Calculated properties

[r²SCAN molecular dynamics] initially bare amorphous HfO2, then modified (added HBr: 7.5 per nm²), recoil ejection of HfBr3 from the surface, kick along the outward normal to the group HfBr3 as a whole, which has 2 Hf-Br and 1 Hf-O bonds to the surface and whose Hf lies 1.29 Å below the highest atom, 1.19 nm² cell at 0 K, one trajectory after a recoil of 3.584 eV, the departing fragment being the kicked atoms with any ligands that hung on them, less any that have broken away (remark: may be off, as the trajectory didn't conserve energy well; a learned potential made the glass): force pulling the departing fragment back at t = 41.8 fs = 2.38 eV/Å, force pulling the departing fragment back at t = 91.3 fs = 2.26 eV/Å, force pulling the departing fragment back at t = 154.3 fs = 1.77 eV/Å, force pulling the departing fragment back at t = 235.3 fs = -0.09 eV/Å, force pulling the departing fragment back at t = 329.8 fs = -0.22 eV/Å, force pulling the departing fragment back at t = 424.3 fs = 0.38 eV/Å
[rev-vdW-DF2//r²SCAN+rVV10] F-covered Ag(111) at a coverage of 20.8 F atoms/nm², starting from the clean surface, removal of one surface atom as Ag(g), 0.86 nm² cell (remark: not checked against measurements; a rebuilt layer, which a real surface needn't reach; an upper bound): ΔE_removal at the most favorable site found, with any ligands drawn from the surface = 3.12 eV
[GGA-PBEsol] ZrSiO4 (space group I41/amd), interstitial C, in the lowest form on its migration path (remark: a rival form or path lies close; not checked against measurements): defect relaxation volume in charge state -2 at E_F = E_VBM = 10.8 Å³, ΔV_rel (q = -2, E_F = E_C) = 2.5 Å³
[r²SCAN] amorphous In-Ga-Zn oxide (In:Ga:Zn = 3:1:2), O atom (bonded to 3 In and 1 Zn; 2.99 Å from the defect) at an O vacancy holding one H (charge -1; as H on metal; the missing O was bonded to 3 In; nearest metals In at 1.9 Å, In at 2.2 Å, In at 2.2 Å, Zn at 3.5 Å and Zn at 3.5 Å) (remark: not checked against measurements; a learned potential made the glass; it may ionize in a larger cell; metals trap two of the electrons, and in HSE06 such forms are almost never as stable as charge +1; includes a lasting rearrangement of the glass; without the cell's charged background, about 0.2 eV higher per unit of positive charge; with the core hole its sign may differ): initial-state contribution to the O 1s binding energy shift from the average over O atoms in the defect-free film = 0.18 eV, O 1s binding energy shift in the initial-state approximation, relative to the same atom without the defect = 0.13 eV
[LAK on r²SCAN geometries] amorphous InGaZnO_x (In/Ga/Zn molar ratio 1/2/1), O atom (bonded to 1 In, 1 Ga and 1 Zn; 3.94 Å from the defect) at interstitial H (charge +1; as a hydroxyl; nearest metals Ga at 2.4 Å, Ga at 2.5 Å, Zn at 2.9 Å, In at 3.1 Å and Ga at 3.2 Å) (remark: such values missed their lab check; a learned potential made the glass; the sign means little, as η is near 1): ¹⁷O quadrupole coupling C_Q (eQV_zz/h) = 4.93 MHz
[RPBE + transition-state theory with a kT/h prefactor] V_O defect in the vicinity of the polar-face 4H-SiC/nitrided SiO2 interface, 0.4 Å into the amorphous SiO2 from interface 1, the Si face, (0001), of 4H-SiC against nitrided SiO2, total charge 0, reaction: Si-Si + NH3 → Si-NH2 + H-Si (remark: one path at one site in one model; an end point may not be fully relaxed; may include a change elsewhere in the stack; not checked against measurements): base-10 logarithm of the reverse rate constant (s⁻¹) including zero-point energy at 125 °C = -1.1, base-10 logarithm of the reverse rate constant (s⁻¹) including zero-point energy at 400 °C = 4.8
[r²SCAN on rescaled RPBE geometries] Co (space group No. 194), vacancy-trapped fluorine, ferromagnetic (remark: not checked against measurements; this functional tends to overestimate metals' moments): common logarithm of the vacancy content per matrix atom that puts half of the F in F–vacancy complexes at 100 °C = -38.1, common logarithm of the vacancy content per matrix atom that puts half of the F in F–vacancy complexes at 400 °C = -21.6, common logarithm of the vacancy content per matrix atom that puts half of the F in F–vacancy complexes at 800 °C = -13.9
[ωB97M-V/SMD//B3LYP-D4] aqueous scission of the Ge-Ge bond in Ge(OH)-Ge by OH⁻ at the corner of a 10-atom germanium cage terminated with H, a cluster model of Ge (111), 3 further explicit waters, etchant at 1 mol/L, direct path with no adduct (remark: this method missed its lab check; the change with temperature is unreliable; ωB97M-V's barriers for Ge and SiGe are far above those from measured etch rates): Gibbs free energy barrier at 80 °C (largest rise from the reactants or any preceding minimum) = 104.4 kJ/mol, log10(k_Eyring/s⁻¹) per bond at 80 °C with 1 mol/L etchant = -2.6
[GGA-PBEsol] Ti2AlN (space group P63/mmc), MAX-phase structure, in tension along [10-10], other stresses relaxed (remark: not checked against measurements): engineering strain corresponding to the ideal tensile strength = 22.5 %
[rev-vdW-DF2] the reaction Al(CH3)3* → Al(CH3)2* + CH3* on Al/Cu-terminated θ-CuAl2(101) (remark: this method missed its lab check; it probably has a faster way to split): intrinsic activation energy of the surface step, from the adsorbed reactant = 0.02 eV, saddle-point energy with respect to the gaseous reactant = -0.85 eV
[HSE06 ΔSCF on r²SCAN+rVV10 geometries] Si(100)-(2×1), with one H on each dimer atom, surface Si atom (bonded to 3 Si, and to Cu of the adsorbate; 0.1 Å below the adsorbate-free surface's top heavy atom) beside the adsorbed product of the step Si-H* + Cu(acac)2 → Si-Cu(acac)* + Hacac, coverage 0.85 per nm² (remark: its lab check passed, but had no case like this; the product may have lower forms): E_B(Si 2p3/2) (adsorbate-free surface E_vac = 0, calibrated to one experimental line) = 103.83 eV, ΔE_B(Si 2p3/2) relative to the substrate line = -0.08 eV
[LDA] monoclinic (P21/c) HfO2 with Si on 3.12% of the cation sites and Ce on 3.12% of the cation sites, stress-free, one quasi-random Hf30SiCeO64 cell (remark: not checked against measurements): smallest pseudocubic lattice constant = 5.052 angstrom, intermediate axis length of the pseudocubic unit cell = 5.117 angstrom, longest edge of the pseudocubic cell = 5.248 angstrom